Task: estimate the HSE06 ΔSCF on r²SCAN+rVV10 geometries result for a surface Hf atom (bonded to 6 O, and to Cl of the adsorbate; 1.4 Å below the adsorbate-free surface's top heavy atom; one of 4 alike) beside intact adsorbed ZrCl4 on pristine monoclinic HfO2(-111) (adsorbed at a surface density of 0.76 × 10¹⁴ per cm²) (remark: its lab check passed, but had no case like this; partly dissociated, with a bond stretched by over 18%; its calibration, in a metal, may not carry over; less sure for a transition metal in a compound).
Answer: E_B(Hf 4f7/2) (adsorbate-free surface E_vac = 0, calibrated to one experimental line) 21.59 eV